Simulation summary

reaction Rh(EtCp)(CO)2* + H* → Rh(CO)2* + EtCpH* on Rh(111), EtCpH: 1-ethylcyclopentadiene
functional: optB88-vdW//rev-vdW-DF2
remark: the same calculation in rev-vdW-DF2 missed its lab check; the path may rise further; only an estimate, as no saddle converged
activation barrier from the separately adsorbed reactants: 1.13 eV

reaction PhEt* + O* → cyclo[C(CHCH3)CHCHCHCHCH]* + OH* on Mo(110), PhEt: ethylbenzene
functional: r2SCAN+rVV10//rev-vdW-DF2
remark: the same calculation in rev-vdW-DF2 missed its lab check
activation barrier from the separately adsorbed reactants: 1.23 eV

reaction Ru(tmm)* + O* → Ru* + CH2C(CH2)CH2O* on Ru(10-11), tmm: trimethylenemethane
functional: r2SCAN+rVV10//rev-vdW-DF2
remark: the same calculation in rev-vdW-DF2 missed its lab check; the saddle is only one stage's, and another may be higher; DFT didn't follow the whole path
activation barrier from the separately adsorbed reactants: 2.42 eV

conversion of surface-bound cyclo[CCH(O)CHCH2CHCH] to cyclo[CCH(O)CHCHCHCH] by O adatoms, with OH* as co-product, on Ir(211)
functional: RPBE//rev-vdW-DF2
activation barrier from the separately adsorbed reactants: 1.43 eV

reaction Al(CH3CH(CH2)CH3)* + H* → Al* + CH3CH(CH3)CH3* on Al-terminated RuAl(100)
functional: RPBE//rev-vdW-DF2
remark: a lower minimum lies just before the saddle
activation barrier from the separately adsorbed reactants: 1.26 eV